Computed values

When VSi2I6 in C2/m, monoclinic is calculated with PBEsol+SOC, the net magnetic moment μ is 0.33 μB per atom. When CoCu2In2 in P3m1, trigonal (P = 4 GPa) is calculated with BLYP (remark: doubtful), the net magnetic moment μ is 0.09 μB per atom. We ran hybrid DFT (HSE06) on LaFe2Al in R-3m, rhombohedral and found that its net magnetic moment μ is 1.22 μB per atom. When Nb3CoAl3Ga2 in P-62m, hexagonal (at the lattice parameters of Nb3CoAl3Si2) is calculated with DFT (LDA), the net magnetic moment μ is 0.00 μB per atom.